Simulation summary

Ag1 Ca2(1 0 1) in I4/mcm, 12.2 Å thin film | r²SCAN | surface formation energy: 0.58 J/m2
Co4 Ir1 Ni3(11-20) in P3m1, 6.3 Å thin film | MACE-MPA-0 (machine-learned potential) | surface formation energy: 2.45 J/m2
C4 V3 Zr1(11-20) in R-3m, 6.0 Å thin film | r²SCAN | surface formation energy: 2.88 J/m2
Au1 Nb3(1 1 0) in P4/mmm, 7.1 Å thin film | optB88-vdW (remark: doubtful: it includes the strain energy of another functional's geometry) | surface formation energy: 2.16 J/m2
Mo1 N1 Nb1(1 0 0) in P4/nmm, 7.7 Å thin film | GGA-PBEsol | surface formation energy: 3.33 J/m2
Al5 Co4 Cu1(1 0 1) in P4/mmm, 11.1 Å thin film | MACE-MPA-0 (machine-learned potential) | surface formation energy: 2.42 J/m2
B1 Bi2 Pd6(1 1 1) in Fm-3m, 14.5 Å thin film | r²SCAN | surface formation energy: 0.81 J/m2
SrRhGa in P4/nmm, (101) surface, 15.0 Å film | GGA-PBEsol | surface formation energy: 1.07 J/m2
O2 Sr1 Zn1(0 1 0) in Pnma, 6.6 Å thin film | rigid-ion Morse (force field) | surface formation energy: 1.18 J/m2
Fe3RhCo2 in P4/mmm, (110) surface, 4.0 Å film | HISS (remark: doubtful: it includes the strain energy of another functional's geometry) | surface formation energy: 2.48 J/m2
Ba1 O3 Sr2(1 0 0) in Immm, 5.5 Å thin film | MACE-MPA-0+D3(BJ) (machine-learned potential) | surface formation energy: 1.31 J/m2
SrSbS2I in P21/m, (110) surface, 8.4 Å film | SOGGA (remark: doubtful: it includes the strain energy of another functional's geometry) | surface formation energy: 0.18 J/m2